Simulation summary

formula & symmetry & case & theory & N(E) within ~0.2 eV of EF [states/eV per atom] \\
\hline
(110)-oriented TiTaRu2 surface & #123 & 4.3 Å thick layer & r²SCAN & 0.762 \\
Y2C electride & R-3m & (11-20) surface, 7.1 Å film & r2SCAN+rVV10 & 0.703 \\
MoW5 & #65 & - & PBE & 0.491 \\
(10-10)-oriented CV2 surface & #164 & 9.9 Å thick layer & PBE & 0.827 \\